We ran PBEsol on HSE06 geometries on a titanium atom occupying an aluminum lattice site complexed with an oxygen atom occupying a nitrogen lattice site in aluminum nitride (charge +1, spin 1/2, about Cs symmetry, nucleus: Al with 4 N at 1.88 to 1.89 Å, 3.23 Å from the atom with the most spin) (remark: the isotropic part lacks core polarization) and found that its ²⁷Al isotropic hyperfine coupling constant is 23.9 MHz and its axial part b of the aluminum-27 hyperfine interaction (A∥ = A_iso + 2b) is 1.60 MHz.